Computed values

compound & case & method & remark & result \\
\hline
gas-phase silylation Ni(EtCp)2 + SiH4 → Ni(EtCp)(SiH3) + EtCpH & EtCpH: 1-ethylcyclopentadiene & PBE0-D3(BJ)//ωB97X-D3(BJ) & not checked against measurements & 298 K reaction enthalpy 129.8 kJ/mol \\
the gas-phase protolysis Al(CH3)3 + PH3 → Al(CH3)2(PH2) + CH4 & - & CCSD(T)//ωB97X-D3(BJ) & - & 298 K reaction enthalpy -51.2 kJ/mol \\
reaction of CoCl$_2$ with HCOOH to form Co(HCOO)Cl and HCl in the gas phase & - & PW6B95-D3(BJ)//ωB97X-D3(BJ) & the same calculation in ωB97M-V missed its lab check on transition metals' reaction enthalpies & 298 K reaction enthalpy 0.1 kJ/mol \\
the gas-phase ligand exchange MoH2(O)Cl2 + AlH3 → MoH3(O)Cl + AlH2Cl & - & ωB97M-V//ωB97X-D3(BJ) & not checked against measurements & 298 K reaction enthalpy -80.7 kJ/mol; Δ$_r$G(100 °C, 1 bar) -86.4 kJ/mol; Δ$_r$G(200 °C, 1 bar) -88.0 kJ/mol; Δ$_r$G(300 °C, 1 bar) -89.6 kJ/mol; Δ$_r$G(400 °C, 1 bar) -91.1 kJ/mol \\
Hf(CH$_3$)Cl$_3$ + Al(CH$_3$)$_3$ → Hf(CH$_3$)$_2$Cl$_2$ + Al(CH$_3$)$_2$Cl (gas-phase ligand exchange) & - & r2SCAN-D4//ωB97X-D3(BJ) & not checked against measurements & 298 K reaction enthalpy 24.6 kJ/mol \\
vapor-phase oxidative addition (OA) step Ru(CH$_2$CHCH$_2$)$_2$ + SiH$_2$Cl$_2$ → Ru(CH$_2$CHCH$_2$)$_2$(SiH$_2$Cl)Cl & - & PBE0-D3(BJ)//ωB97X-D3(BJ) & the same calculation in ωB97M-V missed its lab check on transition metals' reaction enthalpies; a species has a lower, rearranged form & 298 K reaction enthalpy -117.7 kJ/mol \\
the gas-phase abstraction Rh(EtCp)(chd) + Br → Rh(cyclo[C(CH2CH2)CHCHCHCH])(chd) + HBr & chd: 1,3-cyclohexadiene & r2SCAN-D4//ωB97X-D3(BJ) & the same calculation in ωB97M-V missed its lab check on transition metals' reaction enthalpies & 298 K reaction enthalpy 34.9 kJ/mol \\
homogeneous gas reaction NbCl$_5$ + SiHCl → Nb(SiHCl$_2$)Cl$_4$ (bond insertion) & - & CCSD(T)//ωB97X-D3(BJ) & the same calculation in ωB97M-V missed its lab check on transition metals' reaction enthalpies; an atom bridges the metal and another atom in the product & 298 K reaction enthalpy -189.9 kJ/mol \\
vapor-phase oxidative addition (OA) step Ru(CH$_2$CHCHCH$_2$)(CO)$_2$ + GeH$_4$ → RuH(CH$_2$CHCHCH$_2$)(GeH$_3$)(CO)$_2$ & - & r2SCAN-D4//ωB97X-D3(BJ) & the same calculation in ωB97M-V missed its lab check on transition metals' reaction enthalpies; a species has a lower, rearranged form & 298 K reaction enthalpy -103.6 kJ/mol \\
reaction of NbI$_5$ with H$_2$O$_2$ to form Nb(OOH)I$_4$ and HI in the gas phase & - & CCSD(T)//ωB97X-D3(BJ) & the same calculation in ωB97M-V missed its lab check on transition metals' reaction enthalpies & 298 K reaction enthalpy -30.5 kJ/mol \\
the gas-phase ligand exchange GeCl4 + GeH4 → GeHCl3 + GeH3Cl & - & PW6B95-D3(BJ)//ωB97X-D3(BJ) & not checked against measurements & 298 K reaction enthalpy -7.7 kJ/mol \\
the gas-phase oxidative addition Cu(acac) + H2O → CuH(acac)(OH) & acac: acetylacetonate & ωB97M-V//ωB97X-D3(BJ) & this method missed its lab check on transition metals' reaction enthalpies; a species has a lower, rearranged form & 298 K reaction enthalpy 107.0 kJ/mol; Δ$_r$G(100 °C, 1 bar) 162.8 kJ/mol; Δ$_r$G(200 °C, 1 bar) 177.8 kJ/mol; Δ$_r$G(300 °C, 1 bar) 192.5 kJ/mol; Δ$_r$G(400 °C, 1 bar) 207.0 kJ/mol \\
the gas-phase addition RuO4 + GeH4 → RuO2(GeH3O)(OH) & - & PW6B95-D3(BJ)//ωB97X-D3(BJ) & not checked against measurements & 298 K reaction enthalpy -264.1 kJ/mol \\
BBr$_3$ + SiH$_2$I$_2$ → BBr$_2$I + SiH$_2$BrI (gas-phase ligand exchange) & - & PW6B95-D3(BJ)//ωB97X-D3(BJ) & not checked against measurements & 298 K reaction enthalpy 6.2 kJ/mol \\
reaction of WO$_2$Cl$_2$ with HBr to form WO$_2$BrCl and HCl in the gas phase & - & PW6B95-D3(BJ)//ωB97X-D3(BJ) & the same calculation in ωB97M-V missed its lab check on transition metals' reaction enthalpies & 298 K reaction enthalpy -3.1 kJ/mol \\
TaHF$_4$ + SiH$_4$ → TaH$_2$F$_3$ + SiH$_3$F (gas-phase ligand exchange) & - & PBE0-D3(BJ)//ωB97X-D3(BJ) & not checked against measurements & 298 K reaction enthalpy 64.9 kJ/mol \\
the gas-phase abstraction In(CH3)3 + CF3 → In(CH2)(CH3)2 + CHF3 & - & PW6B95-D3(BJ)//ωB97X-D3(BJ) & - & 298 K reaction enthalpy -17.9 kJ/mol \\
reaction of W(CH$_3$)$_4$(OH)$_2$ with H$_2$O to form W(CH$_3$)$_3$(OH)$_3$ and CH$_4$ in the gas phase & - & r2SCAN-D4//ωB97X-D3(BJ) & the same calculation in ωB97M-V missed its lab check on transition metals' reaction enthalpies & 298 K reaction enthalpy -131.6 kJ/mol \\
the gas-phase abstraction VOCl3 + CH3 → VOCl2 + CH3Cl & - & CCSD(T)//ωB97X-D3(BJ) & the same calculation in ωB97M-V missed its lab check on transition metals' reaction enthalpies & 298 K reaction enthalpy -30.4 kJ/mol \\
ScBr$_3$ + In(CH$_3$)$_3$ → Sc(CH$_3$)Br$_2$ + In(CH$_3$)$_2$Br (gas-phase ligand exchange) & - & PW6B95-D3(BJ)//ωB97X-D3(BJ) & not checked against measurements & 298 K reaction enthalpy 37.3 kJ/mol \\
gas-phase silylation Pt(MeCp)(CH3)3 + SiHCl3 → Pt(SiCl3)(MeCp)(CH3)2 + CH4 & - & PBE0-D3(BJ)//ωB97X-D3(BJ) & not checked against measurements & 298 K reaction enthalpy -159.5 kJ/mol \\
reaction of Ta(CH$_3$)$_3$Cl$_2$ with HBr to form Ta(CH$_3$)$_3$BrCl and HCl in the gas phase & - & PW6B95-D3(BJ)//ωB97X-D3(BJ) & the same calculation in ωB97M-V missed its lab check on transition metals' reaction enthalpies & 298 K reaction enthalpy 3.5 kJ/mol \\
the gas-phase silylation Ru(Me-amd)2(CO)2 + SiH2Cl2 → Ru(Me-amd)(SiHCl2)(CO)2 + HMe-amd & HMe-amd: N,N'-dimethylacetamidine, Me-amd: N,N'-dimethylacetamidinate & PW6B95-D3(BJ)//ωB97X-D3(BJ) (ωB97X-V for some structures) & not checked against measurements & 298 K reaction enthalpy -29.7 kJ/mol \\
AlF$_3$ + SiH(CH$_3$)$_3$ → AlHF$_2$ + SiF(CH$_3$)$_3$ (gas-phase ligand exchange) & - & PW6B95-D3(BJ)//ωB97X-D3(BJ) & not checked against measurements & 298 K reaction enthalpy 9.6 kJ/mol \\